Formula  Symmetry  System  Method  Remark  Result  experiment
(0 1 0) orthorhombic CaF₂ surface  Pmc2₁  8.3-Å-thick slab  PBE  -  surface energy 0.63 J/m2  CaF2 (fluorite, Fm-3m): surface energy = 0.45 J/m² (controlled cleavage)
rhombohedral SnC  R3m  boron replacing carbon (B_C) (site 2 of 5), 20% B-doped  PBE  -  lattice constant a 3.601 Å; lattice constant c 45.07 Å; mean distance from the doped site to its 4 nearest neighbours 2.279 Å; change in volume per atom 2.665 %  -
rhombohedral ordered InAl₀.₅Ga₀.₅O₃  R3  -  LDA  doubtful: it includes the strain energy of another functional's geometry  formation energy -2.33 eV/atom  -
rhombohedral ordered Cd₀.₂Zn₀.₈Se₀.₆Te₀.₄  R3m  -  PET-OMAD-S+D3(BJ) (machine-learned potential)  -  bulk modulus 57 GPa  -
monoclinic ordered Hf₀.₅Ti₀.₅Si₂  P2₁/m  neutral hafnium monovacancy (V_Hf), 24-site supercell, all Δμ = 0 relative to the elemental phases  PBEsol  -  formation energy 3.38 eV  -
tetragonal KSnO₃  P4mm  lead replacing tin (Pb_Sn), 25% Pb-doped  r2SCAN  -  lattice constant a 3.805 Å; lattice constant c 5.847 Å; mean distance from the doped site to its 5 nearest neighbours 2.120 Å; change in volume per atom 2.435 %  -
cubic ordered GaSb₀.₇₅As₀.₂₅  P4̄3m  -  MACE-MPA-0 (machine-learned potential)  -  transverse speed of sound in a polycrystal 2.233 km/s; elastic Debye temperature 243.0 K  -
(1 1 0) zinc-blende InN surface  -  8.8-Å-thick slab  PBEsol  -  mean distance to the nearest neighbour 2.113 Å; distance between the film's outermost nuclei 7.157 Å; shortest distance between two atoms 2.057 Å  -
(112̄0) hexagonal ordered Sn₀.₅Si₀.₅C surface  P6₃mc  5.0-Å-thick slab  PBE0@PBE  doubtful: the step to a band edge, which was taken from another method's bands, may not hold here  ionization energy 5.40 eV  -
B2 MoW  Pm-3m  -  PBE  -  computed band gap 0.00 eV  -
(1 0 0) orthorhombic MgFeF₄ surface  Cmmm  6.7-Å-thick slab  PBEsol  -  ionization energy 5.54 eV  -
tetragonal FeSe  P4/nmm  sheet, 4L  LDA  doubtful  density of states within about 0.2 eV of the Fermi level 0.741 states/eV per atom  -
(1 1 0) orthorhombic ScVGe₄ surface  F222  6.5-Å-thick slab  PBEsol  -  surface energy 1.39 J/m2  -
Na3PSe4  P-421c  Sb substituting for P, 1 in 4  PBEsol+D3  -  computed widest gap near the Fermi level 0.901 eV; computed gap between filled and empty levels 0.901 eV  -
monoclinic HfSn₂S₅Se  Cm  sheet, 1 layer thick  LDA  doubtful: it includes the strain energy of another functional's geometry  formation energy -0.81 eV/atom  -
monoclinic ScTaO₄  C2/m  -  SevenNet-0 (machine-learned potential)  -  bulk modulus 153 GPa  -